Calculated properties

GaAlN2 in P3m1, +2.4% biaxial strain in the (10-10) plane by SevenNet-l3i5+D3(BJ) (machine-learned potential) => volume 11.3 Å³ per atom
ScCu4Cd in F-43m, +2.4% (110) biaxial strain by PBEsol => volume 14.4 Å³ per atom